Computed values

Q: What does r2SCAN+D4 give for Zn₂GaAl₃O₈ in R3̄m, No. 166 (-1.2% biaxial strain in the (0001) plane)?
A: The calculated band gap Eg is 4.46 eV.

Q: What does DFT-PBEsol give for RhCu in P4/mmm, No. 123?
A: The density of states within about 0.2 eV of the Fermi energy is 1.611 states/eV per atom, the Fermi-surface average of vF is 3.002 10⁵ m/s, the spin polarization around the Fermi energy is -12.47 %, the maximum local spin moment is 0.335 μ_B, the orientationally averaged unscreened plasma frequency is 6.748 eV and the free-carrier plasma energy in the ab plane is 7.169 eV.

Task: estimate the mBJ result for GaBP₂ in P4̄m2, No. 115.
Answer: mh* (harmonic average over directions) 0.303 m_0

Task: estimate the r2SCAN+rVV10 result for YMnPb in P6₃/mmc, No. 194.
Answer: V/N 23.4 Å³/atom

Task: estimate the DFT-r2SCAN result for EuIr₃B₂ in P6/mmm, No. 191 (remark: without LO-TO splitting).
Answer: ω_max(Γ) 648 cm⁻¹

Task: estimate the r2SCAN+rVV10 result for HfV₂S₄Se₂ in P3̄m1, No. 164.
Answer: compression modulus 37 GPa

Q: What does HSEsol give for InGa₂P₃ in I4̄m2, No. 119 (-3% biaxial strain in the (001) plane)?
A: The calculated band gap Eg is 1.87 eV.

Task: estimate the DFT-PBEsol result for InGaB2N4 in I-42m (+0.8% biaxial strain in the (110) plane).
Answer: V/N 9.2 Å³/atom

Task: estimate the SOGGA result for In₃GaPSb₃ in Pm, No. 6 (+4.5% shear strain between [001] and [010]) (remark: without LO-TO splitting).
Answer: ω_max(Γ) 289 cm⁻¹

Task: estimate the DFT-PBEsol result for Ca2Cu2AsSb in P-6m2 (+1.2% biaxial strain in the (10-10) plane).
Answer: lowest Γ-point phonon frequency excluding acoustic modes (imaginary reported as negative) 54.72 cm⁻¹

Q: What does DFT-r2SCAN give for Ga₄Al₃Sb₇ in R3m, No. 160?
A: The crystal density is 4.939 g cm⁻³, the average nearest-neighbor distance is 2.661 angstrom, the a-axis lattice constant is 4.351 angstrom, the lattice parameter c is 74.56 angstrom and the mean bond length between the Sb site and its 4 nearest neighbours is 2.664 angstrom.

Task: estimate the MACE-MPA-0+D3(BJ) (machine-learned potential) result for K₄Sr₄AsPBi₂ in I4mm, No. 107.
Answer: E_f -0.69 eV per atom